ordered PbSe0.5Te0.5 [R3m] by r²SCAN => volume per atom 33.6 A^3/atom
Cs2Au4AsP [Amm2] by r²SCAN => enthalpy of formation -0.48 eV/atom